Computed values

clean ruthenium (0001) surface, reaction C7H18NSi* + H2O → SiMe3(NEt2) + OH* at a full inhibitor layer of (diethylamino)trimethylsilane (bound by SiMe3(NEt2) → SiC7H18N* + ½ H2; 1.9 per nm²), cell footprint 1.57 nm², gas pressure set to 10 Pa by transition-state theory on rev-vdW-DF2//r2SCAN+rVV10 (remark: r2SCAN+rVV10 missed its lab check on layers' densities and losses; other bonds change too) → Ea,des of the gaseous product at 250 °C (Arrhenius) 0.87 eV, log10 k_des (k_des in s⁻¹) for the gaseous product at 250 °C 9.2
bare W(110), reaction [C6H5N]H* + Mo(NMe2)4 → [C6H5N]Mo(NMe2)3* + HNMe2 (Mo(NMe2)4 = tetrakis(dimethylamido)molybdenum) at a full inhibitor layer of aniline (bound by aniline → C6H6N* + ½ H2; 2.7 per nm²), 1.48 nm² cell, gas at 10 Pa by transition-state theory on optB88-vdW//r2SCAN+rVV10 (remark: not checked against measurements; with estimated vibrations) → log10 of the site-normalized net reaction rate in s⁻¹ at 150 °C, with competing channels neglected -11.2, log10 of the site-normalized net reaction rate in s⁻¹ at 250 °C, with competing channels neglected -10.3, log10 of the site-normalized net reaction rate in s⁻¹ at 350 °C, with competing channels neglected -9.6
monoclinic HfO2(001) after amination to coverages of 3.8 nm⁻² bridging NH2 and 3.8 nm⁻² bridging OH, MoO2Cl2 adsorbed on a full inhibitor layer of aniline (bound by aniline + NH2* → C6H6N* + NH3; 3.8 per nm²), 1.06 nm² surface unit cell by transition-state theory on HSE06-D3(BJ)//r2SCAN+rVV10 (remark: not checked against measurements; the slab has a lower form; with estimated vibrations) → molecular desorption activation energy from the local Arrhenius slope at 400 °C 0.58 eV, log10 of the molecular desorption rate constant in s⁻¹ at 250 °C 10.8, log10 of the molecular desorption rate constant in s⁻¹ at 400 °C 12.1, log10 of the molecular desorption rate constant in s⁻¹ at 550 °C 12.9
clean (100) surface of TiN, reaction [C2H6N]* + Ru(cymene)(chd) → [C2H6N]Ru(cymene)* + chd (Ru(cymene)(chd) = (1,3-cyclohexadiene)(p-cymene)ruthenium) at a full inhibitor layer of bis(dimethylamino)dimethylsilane (bound by SiMe2(NMe2)2 → SiC4H12N* + C2H6N*; 1.1 per nm²), cell footprint 1.78 nm², gas pressure set to 10 Pa by transition-state theory on r2SCAN+rVV10 (remark: not checked against measurements; a spectator ligand has slipped on or left its metal; from a constrained structure, not a true saddle; with estimated vibrations) → log10 of the site-normalized net reaction rate in s⁻¹ at 150 °C, with competing channels neglected -27.2, log10 of the site-normalized net reaction rate in s⁻¹ at 250 °C, with competing channels neglected -22.5, log10 of the site-normalized net reaction rate in s⁻¹ at 350 °C, with competing channels neglected -19.2
a-SiO2 (4.1 OH/nm²), reaction O-H* + Ru(EtCp)2 → O-Ru(EtCp)* + EtCpH (Ru(EtCp)2 = bis(ethylcyclopentadienyl)ruthenium) at a full inhibitor layer of (3-aminopropyl)triethoxysilane (bound by APTES + H* → SiC7H18NO2* + C2H6O; 1.4 per nm²), less one molecule per cell,, cell footprint 1.45 nm², gas pressure set to 10 Pa by transition-state theory on rev-vdW-DF2//r2SCAN+rVV10 (remark: not checked against measurements; one patch of a glass that a learned potential made; the slab has a lower form; with estimated vibrations) → log10 k_des (k_des in s⁻¹) for the gaseous product at 250 °C 7.4, base-10 logarithm of the reactive sticking coefficient, 250 °C -20.4
2×1 reconstruction of Si(100) with one NH2 and one H coadsorbed on each dimer and NH2 at the same end of every dimer in a row, MoCl5 adsorbed, 1.18 nm² surface unit cell by optB88-vdW//r2SCAN+rVV10 (remark: not checked against measurements; includes a rearrangement of the surface; the adsorbed molecule has a nearly broken bond) → molecular ΔE_ads (negative for binding) -1.89 eV
bare Cu(111), reaction [C3H2N2]H* + Ru(EtCp)2 → [C3H2N2]Ru(EtCp)* + EtCpH (Ru(EtCp)2 = bis(ethylcyclopentadienyl)ruthenium) at a full inhibitor layer of imidazole (bound by imidazole → C3H3N2* + ½ H2; 6.1 per nm²), less one molecule per cell,, 1.48 nm² cell, gas at 10 Pa by transition-state theory on optB88-vdW//r2SCAN+rVV10 (remark: not checked against measurements; a higher saddle may lie on the way; a spectator ligand has slipped on or left its metal; an unconfirmed saddle; with estimated vibrations) → log10 of the first-order rate constant for reaction of the adsorbed species, in s⁻¹, at 250 °C -19.6